First-principles data

| formula | case | method | remark | result |
|---|---|---|---|---|
| reaction W((CH3)3CN)2* → W(CH3C(CH2)(CH3)N)((CH3)3CN)* + H* on W(110) | - | r²SCAN+rVV10//rev-vdW-DF2 | this method puts whole depositions too far uphill; a ligand is bound by another atom than usual | reaction energy with each species adsorbed separately -1.08 eV |
| surface reaction TiI4* + AlH3* → AlH3I* + TiI3* on the Al-terminated γ-TiAl(110) surface | - | rev-vdW-DF2 | this method puts whole depositions too far uphill; an adsorbed state has a lower form, perhaps behind a barrier; a bond is so stretched that an adsorbate may be little more than its pieces | reaction energy with each species adsorbed separately -1.95 eV |
| elementary step RhH(CO)2* + * → RhH(CO)* + CO* on Rh(111) | - | rev-vdW-DF2 | this method puts whole depositions too far uphill | reaction energy with each species adsorbed separately 0.01 eV |
| native cobalt oxide, modelled as wurtzite CoO(0001) with 5.7 bridging OH/nm² | reaction HfCp(OMe)3 → Hf(C5H5)(OMe)2* + OMe* (HfCp(OMe)3 = (cyclopentadienyl)trimethoxohafnium), surface cell area 1.40 nm² | HSE06-D3(BJ)//r²SCAN+rVV10 | not checked against measurements; other bonds change too | reaction energy to the adsorbed products relative to the separated reactants (annealed surface) -2.08 eV |
| fluorosilicate glass (SiOF) with 7% F (modelled as Si36F8O68) | reaction Si-O + H2 → Si-H + H-O of one molecule with one Si-O bond, at one 1.63 Å bond picked for a low product, with the attacked Si bonded to 4 O, and the leaving O to 2 Si at an angle of 123° to the bond | r²SCAN+rVV10 | this method missed its lab check on reaction energies; the glass is a bond-switching model | ΔE_rxn (vs. free molecule + empty glass, negative = favourable) 0.74 eV |
| elementary step Ru(C2H5)(CO)* + * → Ru(CO)* + C2H5* on Ru(10-11) | - | RPBE//rev-vdW-DF2 | this method puts whole depositions too far uphill | reaction energy with each species adsorbed separately 0.04 eV |
| a-Ta2O5 (4.7 OH/nm²) | reaction O-H* + HfCl4 → O-HfCl3* + HCl at a full inhibitor layer of acetic acid (bound by AcOH + OH* → C2H3O2* + H2O; 3.9 per nm²), less one molecule per cell,, surface cell area 1.27 nm² | HSE06-D3(BJ)//r²SCAN+rVV10 | not checked against measurements; one patch of a glass that a learned potential made; other bonds change too; the slab has a lower form | reaction energy to the adsorbed products, relative to the separated reactants -2.08 eV; reaction energy including product desorption, relative to the separated reactants -1.59 eV |
| the reaction CHCHCHCHCHCHCHCH* + O* → CHCHCHCHCHCHCCH* + OH* on Cu(111) | - | optB88-vdW//rev-vdW-DF2 | not checked against measurements | reaction energy with each species adsorbed separately 0.03 eV |
| the reaction CH2CC* → CHCC* + H* on Si-terminated Mo5Si3(110) | - | optB88-vdW//rev-vdW-DF2 | not checked against measurements | reaction energy with each species adsorbed separately 0.14 eV |
| CCHCHCHC* + O* -> CCHCCHC* + OH* on Ni (111) | - | optB88-vdW//rev-vdW-DF2 | not checked against measurements | reaction energy with each species adsorbed separately 1.03 eV |
| bare α-Al2O3(0001) | ligand transfer O* + MoF6 → O-MoF5* + F*, which hands F to a top Al atom (originally bonded to 3 O), 1.37 nm² cell | HSE06-D3(BJ)//r²SCAN+rVV10 | not checked against measurements; other bonds change too | reaction energy from the separated reactants to the product -4.28 eV |
| bare C54-phase TiSi2(001) | reaction Ru(chd)(CO)3 → Ru(CO)3* + chd* (with further changes of bonds; Ru(chd)(CO)3 = tricarbonyl(1,3-cyclohexadiene)ruthenium), surface cell area 1.57 nm² | RPBE//r²SCAN+rVV10 | not checked against measurements; other bonds change too; the slab has a lower form | reaction energy to the adsorbed products, relative to the separated reactants -0.42 eV |